MgY2InO in P4/mmm was studied in MACE-MPA-0 (machine-learned potential), where its max. Γ phonon freq. (computed cell) equals 376.0 cm⁻¹.
Within GGA-PBEsol, HgPbSe2 in P-4m2 is found to have a max. Γ phonon freq. (computed cell) of 159.6 cm⁻¹ and an enthalpy of mixing ΔH_mix from the F-43m end members HgSe and PbSe of 39.02 meV/atom.
LaAgTe2 in P-421m was studied in GGA-PBEsol, where its max. Γ phonon freq. (computed cell) equals 161.5 cm⁻¹.
Within r²SCAN, normal spinel magnesium gallium oxide is found to have a max. Γ phonon freq. (computed cell) of 706.5 cm⁻¹.